r2SCAN meta-GGA gives Rh2SiAs in #26 a Rh 4d orbital occupancy per atom of 8.3, an occupied Rh 4d band center relative to the Fermi level of -3.33 eV, a Si 3p orbital occupancy per atom of 2.6, an occupied Si 3p band center relative to the Fermi level of -4.21 eV, an As 4s orbital occupancy per atom of 1.6 and an occupied As 4s band center relative to the Fermi level of -12.33 eV.

r2SCAN+rVV10 predicts that PuPbK2S4 in #10 has a K 3p orbital occupancy per atom of 6.0, a K 3p-band center vs. VBM (occupied states) of -13.50 eV, a Pb 6s orbital occupancy per atom of 1.9, a Pb 6s-band center vs. VBM (occupied states) of -6.40 eV, a Pb 6p orbital occupancy per atom of 1.5 and a Pu 6d orbital occupancy per atom of 2.3.

r2SCAN meta-GGA predicts that NaNd2RuO6 in P21/c has a Nd 5d orbital occupancy per atom of 1.2, a Nd 5d-band center vs. VBM (occupied states) of -3.03 eV, a Ru 4d orbital occupancy per atom of 5.5, a Ru 4d-band center vs. VBM (occupied states) of -4.12 eV, an O 2p orbital occupancy per atom of 4.9 and an O 2p-band center vs. VBM (occupied states) of -2.50 eV.

r2SCAN meta-GGA predicts that RhFeYbGe2 in #119 has an Yb 5d orbital occupancy per atom of 1.9, an occupied Yb 5d band center relative to the Fermi level of -4.21 eV, an Yb 4f orbital occupancy per atom of 13.7, an occupied Yb 4f band center relative to the Fermi level of -0.31 eV, a Fe 3d orbital occupancy per atom of 6.7 and an occupied Fe 3d band center relative to the Fermi level of -2.92 eV.